First-principles data

When β-bismuth ferrite (Pnma) is calculated with r2SCAN+U (remark: has imaginary modes; without LO-TO splitting), the highest-frequency Γ mode without LO–TO splitting is 616 cm-1. In the lab, BiFeO3 (rhombohedral R3c) shows a highest zone-centre phonon of 525 cm⁻¹ (bulk sample, E mode, Raman spectroscopy).